DFT results

the mean of r2SCAN and BEEF-vdW run on oxygen adlayer on a Sc(0001) slab strained by +1.4% finished: O adsorption energy at 1/4 ML = -6.56 eV, O adsorption energy from 1/4 to 1/2 ML = -6.49 eV, O adsorption energy from 1/2 to 1 ML = -6.42 eV, change in work function at 1/4 ML = 0.05 eV, energy of swapping the top two layers under oxygen = 0.00 eV/atom
PET-MAD (a learned potential) run on oxygen adlayer on a Tl(0001) slab strained by +1% finished: O adsorption energy at 1/4 ML = -2.49 eV, O adsorption energy from 1/4 to 1/2 ML = -2.70 eV, O adsorption energy from 1/2 to 1 ML = -1.13 eV, upright O vibration at 1/4 ML = 169 cm⁻¹
PET-MAD (a learned potential) run on O–Si⁴⁺–O hop of Ge around site 126 (∠Si–O–Si = 162° and 131°) in a-SiO2 with one VO at strain ε = +4.0% finished: formation energy relative to the atom in crystalline Si = 3.13 eV, energy change in the hop = -1.43 eV
HSE06 (VASP, on a learned potential's structure) run on Si diffusion via the O–Si⁴⁺–O path around site 18 in model A of a thick SiO2/Si(001) interface (∠Si–O–Si = 136° and 129°, strain ε = +0.7%) finished: formation energy relative to the atom in crystalline Si = 4.15 eV, migration barrier = 1.08 eV
BEEF-vdW (VASP, free layers: 2, k points: 12, layers: 4) run on oxygen adlayer on an Al(111) slab strained by +10.8% finished: O adsorption energy at 1/4 ML = -4.23 eV, O adsorption energy from 1/4 to 1/2 ML = -4.69 eV
r2SCAN (our DFT code, relaxing) run on Σ5(310) grain boundary in Cu with C in hole 1 and C in hole 3 and C for its roomy atom, in a 2-fold cell finished: segregation energy per defect = -1.12 eV, boundary energy = -0.362 J/m², excess volume = 0.904 Å, specific resistance = 0.9281 fΩ m²
PET-MAD (a learned potential) run on Cu Σ19(331) GB with interstitial S at site 1 in a 3-fold supercell finished: segregation energy per defect = -0.785 eV, boundary energy = 0.615 J/m², excess volume = 0.639 Å
PET-MAD (a learned potential) run on a Σ9(114) grain boundary in Mo with O for its roomy atom finished: segregation energy per defect = -2.58 eV, boundary energy = -0.115 J/m², excess volume = 0.463 Å
r2SCAN run on P-doped a-Ti0.50(Si,Ge)0.50/Si0.5Ge0.5 interface (sample 17, dopant on Si site 3 of the film, next to 3 Ti, 1 Ge and 2 Si) finished: volume added by the dopant = -2.34 Å³, energy left once the dopant is taken out = 0.00048 eV, volume change left once the dopant is taken out, in size = 0.31 Å³
PET-OMATPES (a learned potential, grain ang: 18, relaxed ang: 12) run on Σ5(210) GB in Co with interstitial B at site 1 finished: segregation energy per defect = -2.44 eV, boundary energy = -1.34 J/m², excess volume = 0.450 Å
LDA (SIESTA, on a learned potential's structure, single-ζ) run on Σ3(112) GB in Ir with interstitial B at site 1 in a 2× supercell finished: specific resistance = 0.5218 fΩ m²
r2SCAN run on Σ17(334) molybdenum grain boundary finished: boundary energy = 2.04 J/m², excess volume = 0.212 Å, specific resistance = 0.7068 fΩ m²
OrbMol (a learned potential, on PBE0 structures) run on H3Ge-SH bond activation by insertion of AlF finished: binding energy of the complex = 16.98 kJ/mol, insertion barrier = 87.32 kJ/mol, reaction energy = -137.10 kJ/mol
a tunnelling model on r2SCAN (our DFT code, unrelaxed) run on B substituting for Si in plane 3 (site 1, 4 Si neighbors) at the a-Ti0.50Si0.50/Si interface, sample 26 finished: log10 of the contact resistivity in Ω cm² = -9.00
BEEF-vdW (VASP, free layers: 2, k points: 12, layers: 4) run on oxygen on a monolayer of Al on Ag on Al(111) at -1.5% strain finished: O adsorption energy at 1/4 ML = -4.20 eV, O adsorption energy from 1/4 to 1/2 ML = -4.57 eV, O adsorption energy from 1/2 to 1 ML = -4.92 eV, change in work function at 1/4 ML = 0.11 eV, upright O vibration at 1/4 ML = 385 cm⁻¹
r2SCAN (VASP, relaxed) run on Se for Si in plane 1 (site 1, with 4 Si as neighbours) at a contact of amorphous Ti0.33Si0.67 on Si, sample 3 finished: segregation energy from the bulk = -0.96 eV, shift of the electron barrier = -0.444 eV, volume added by the dopant = 6.36 Å³
PET-MAD (a learned potential, unrelaxed) run on In for Si in plane 1 (site 1, with 4 Si as neighbours) at a contact of amorphous Ti0.50Si0.50 on Si, wide sample 5 finished: segregation energy from the bulk = -0.232 eV
PET-MAD (a learned potential) run on Σ11(113) copper grain boundary with the atom at its largest-volume site removed finished: segregation energy per defect = -1.19 eV, excess volume = 0.152 Å
PET-MAD (a learned potential) run on oxygen on Fe(110) at +8% strain finished: O adsorption energy at 1/4 ML = -4.54 eV, O adsorption energy from 1/4 to 1/2 ML = -4.23 eV, O adsorption energy from 1/2 to 1 ML = -3.24 eV, upright O vibration at 1/4 ML = 409 cm⁻¹
PET-MAD (a learned potential, unrelaxed) run on P for Si in the film (site 4, with 8 Ti and 1 Si as neighbours) at a contact of amorphous Ti0.50Si0.50 on Si, sample 23 finished: segregation energy from the bulk = -0.976 eV
PET-OMATPES (a learned potential) run on Σ5(310) cobalt grain boundary with co-segregated interstitial sulfur (site 1) and interstitial boron (site 3) finished: segregation energy per defect = -2.09 eV, boundary energy = -1.98 J/m², excess volume = 0.872 Å
PET-MAD (a learned potential) run on Si⁰–Si²⁺–O diffusion pathway for nitrogen at the interface between (001) silicon and SiO2 (model A, entry 32: Si–Si = 2.36 Å, Si–O–Si = 142°) subjected to -1.2% strain finished: formation energy relative to the atom in crystalline Si = -1.95 eV, energy change in the hop = 4.34 eV
HSE06 (VASP, unrelaxed) run on substitutional Al on Si site 1 (1 Ge and 3 Si neighbors) in layer 4 of the a-Ti0.50(Si,Ge)0.50/Si0.5Ge0.5 interface (sample 3) finished: segregation energy from the bulk = -0.146 eV, shift of the electron barrier = 0.779 eV
PET-MAD (a learned potential) run on S migration along Si³⁺–O–Si⁴⁺ in model C of the Si(110)/SiO2 interface (across site 12, Si–O–Si bond angle 136°) finished: energy change in the hop = -0.162 eV, migration barrier = 0.799 eV
r2SCAN run on a Σ5(310) grain boundary in W with Si for its roomy atom finished: segregation energy per defect = -1.10 eV, excess volume = 1.20 Å, specific resistance = 1.974 fΩ m²
OrbMol (a learned potential, on PBE0 structures) run on σ-bond insertion of In(CH3) into H3Si–Cl finished: binding energy of the complex = 14.54 kJ/mol, insertion barrier = 64.01 kJ/mol, reaction energy = -70.33 kJ/mol
HSE06 + spin-orbit coupling run on Sn for Si in plane 4 (site 2, with 4 Si as neighbours) at a contact of amorphous Ti0.33(Si,Ge)0.67 on Si0.5Ge0.5, sample 3 finished: segregation energy from the bulk = 0.153 eV, shift of the electron barrier = -0.0326 eV
PET-MAD (a learned potential) run on oxygen adlayer on a Pt(111) slab strained by -0.5% finished: O adsorption energy at 1/4 ML = -2.07 eV, O adsorption energy from 1/4 to 1/2 ML = -1.36 eV, O adsorption energy from 1/2 to 1 ML = -0.157 eV, upright O vibration at 1/4 ML = 457 cm⁻¹
the mean of r2SCAN and BEEF-vdW run on oxygen on Ir(111) at +4.5% strain finished: O adsorption energy at 1/4 ML = -2.06 eV, change in work function at 1/4 ML = -0.026 eV, upright O vibration at 1/4 ML = 397 cm⁻¹, energy of swapping the top two layers under oxygen = 0.00 eV/atom
kinetic Monte Carlo on PET-MAD (a learned potential) run on O/Co(0001) after exposure to 10 L of O2 at 300 K finished: oxygen coverage = 0.67 ML
PET-MAD (a learned potential) run on Si hopping along Si¹⁺-Ge(for Si²⁺)-O at a Si(110)/SiO2 interface, model D (entry 71: Si-Si 2.49 Å, Si-O-Si 163°) at +2.0% strain finished: formation energy relative to the atom in crystalline Si = 2.65 eV, energy change in the hop = -0.396 eV
PET-MAD (a learned potential) run on C diffusion via CH2–Si⁴⁺–CH2 (CH2 on O sites) around site 24 in Si(110)/SiO2 interface model D (∠Si–O–Si = 141° and 124°) finished: energy change in the hop = 3.00 eV, migration barrier = 4.52 eV